PBE gives a (11-20) slab of Al₄C₂Si (space group #166) (3.6 Å thick) a surface energy per unit area of 1.12 J/m2.

PET-OMat-S (machine-learned potential) gives the (110) surface of TaTe4 (space group P4/mcc) (18.4 Å film) a surface energy per unit area of 0.14 J/m2.

SevenNet-l3i5 (machine-learned potential) predicts that a (100) slab of tetragonal rutile VO₂ (4.6 Å thick) has a surface energy per unit area of 0.86 J/m2.

r²SCAN+D3(BJ) predicts that a (100) slab of ordered Hf₀.₅Zr₀.₅O₂ (space group #59) (5.4 Å thick) has a surface energy per unit area of 2.15 J/m2.

PBEsol predicts that the (100) surface of Pt2NiTe3 (space group C2/m) (8.3 Å film) has a surface energy per unit area of 0.62 J/m2.

r2SCAN predicts that a (010) slab of ordered Hf₀.₂₅Zr₀.₇₅O₂ (space group #71) (3.5 Å thick) has a surface energy per unit area of 2.16 J/m2.

r2SCAN gives the (10-10) surface of NaBaP (space group P-62m) (20.4 Å film) a surface energy per unit area of 0.64 J/m2.

PBEsol predicts that a (100) slab of MnTaGe₄ (space group #12) (4.1 Å thick) (remark: doubtful: it includes the strain energy of another functional's geometry) has a surface energy per unit area of 1.25 J/m2.

LDA predicts that a (110) slab of gamma-AlTi (10.0 Å thick) has a surface energy per unit area of 1.91 J/m2.

LDA gives a (11-20) slab of AgW₂ (space group #164) (9.3 Å thick) (remark: doubtful: it includes the strain energy of another functional's geometry) a surface energy per unit area of 2.85 J/m2.

PBEsol predicts that a (010) slab of NiCoB (space group #46) (7.4 Å thick) has a surface energy per unit area of 3.26 J/m2.

PBE predicts that the (100) surface of Ni2GeSi (space group P21) (9.3 Å film) has a surface energy per unit area of 0.56 J/m2.

PW91 gives a (110) slab of AuRb (space group #221) (11.9 Å thick) (remark: doubtful: it includes the strain energy of another functional's geometry) a surface energy per unit area of 0.15 J/m2.

revPBE predicts that a (100) slab of RhTe₂ (space group #58) (13.5 Å thick) (remark: doubtful: it includes the strain energy of another functional's geometry) has a surface energy per unit area of 0.76 J/m2.

PBEsol gives a (100) slab of Cu₄Co (space group #12) (11.0 Å thick) a surface energy per unit area of 2.05 J/m2.

PBEsol predicts that a (0001) slab of In (space group #194) (19.0 Å thick) has a surface energy per unit area of 0.42 J/m2. As measured, In (I4/mmm) has a mean surface energy of 0.63 J/m² (generally measured just below melting point).

LDA predicts that the (11-20) surface of Tl2ClBr (space group R-3m) (4.5 Å film) (remark: doubtful: it includes the strain energy of another functional's geometry) has a surface energy per unit area of 0.18 J/m2.

PET-MAD-S 1.6 (machine-learned potential) predicts that a (110) slab of ordered Zr₀.₅Ti₀.₅N (space group #123) (11.1 Å thick) has a surface energy per unit area of 1.34 J/m2.

WC gives a (001) slab of Ni₄ZrAs₂ (space group #136) (9.3 Å thick) (remark: doubtful: it includes the strain energy of another functional's geometry) a surface energy per unit area of 1.98 J/m2.

PET-OMat-S (machine-learned potential) predicts that a (101) slab of AuPt (space group #123) (9.1 Å thick) has a surface energy per unit area of 1.25 J/m2.

r2SCAN predicts that a (110) slab of L10 CuNi (space group #123) (7.0 Å thick) (remark: doubtful: it includes the strain energy of another functional's geometry) has a surface energy per unit area of 2.14 J/m2.

PBE+D3 gives a (11-20) slab of ordered Hg₀.₅Zn₀.₅Se₀.₅Te₀.₅ (space group #156) (6.5 Å thick) (remark: doubtful: it includes the strain energy of another functional's geometry) a surface energy per unit area of 0.37 J/m2.

LDA gives a (101) slab of ThCr2Si2-type Co₂BaAs₂ (11.4 Å thick) (remark: doubtful: it includes the strain energy of another functional's geometry) a surface energy per unit area of 1.19 J/m2.

PBE predicts that a (100) slab of columbite TiO₂ (9.1 Å thick) (remark: doubtful: it includes the strain energy of another functional's geometry) has a surface energy per unit area of 1.20 J/m2. Experiment gives TiO2 (rutile, P42/mnm) a mean surface energy of 2.2 J/m² (calorimetry).

PET-OMat-S (machine-learned potential) gives a (10-10) slab of ZrSiC₂ (space group #186) (8.5 Å thick) a surface energy per unit area of 0.91 J/m2.

PET-MAD-S 1.6 (machine-learned potential) gives a (110) slab of rutile MgF₂ (space group #136) (16.4 Å thick) a surface energy per unit area of 0.78 J/m2.

PBEsol gives a (0001) slab of omega-Ti (10.4 Å thick) (remark: doubtful: it includes the strain energy of another functional's geometry) a surface energy per unit area of 2.64 J/m2. Experiment gives Ti (phase not stated) a mean surface energy of 1.69 J/m² (solid-vapor, at the melting point).

PBE gives a (001) slab of orthorhombic CuSrO₂ (8.0 Å thick) a surface energy per unit area of 0.68 J/m2.

PBEsol gives a (10-10) slab of NbZrC₂ (space group #166) (4.6 Å thick) a surface energy per unit area of 3.98 J/m2.

MACE-MPA-0 (machine-learned potential) gives a (11-20) slab of Sn₃SSeTe (space group #156) (4.2 Å thick) a surface energy per unit area of 0.09 J/m2.

revPBE gives a (110) slab of NiCo₂Ir (space group #47) (8.4 Å thick) (remark: not the ground state; doubtful: it includes the strain energy of another functional's geometry) a surface energy per unit area of 1.85 J/m2.

PBEsol gives a (11-20) slab of YLaO₃ (space group #164) (5.7 Å thick) a surface energy per unit area of 1.29 J/m2.